Calculated properties

β-Si3N4, V(N)-C(Si) complex, N site, CN = 3 (Si), d_avg = 1.73 Å, M = 0 μB (q = +3), 1 μB (q = +2) / r²SCAN (remark: one charge is never the lowest (negative U); this method missed its lab check) / (3+/2+) defect level above the top of the valence band: 0.47 eV / (3+/2+) defect level below the bottom of the conduction band: 4.51 eV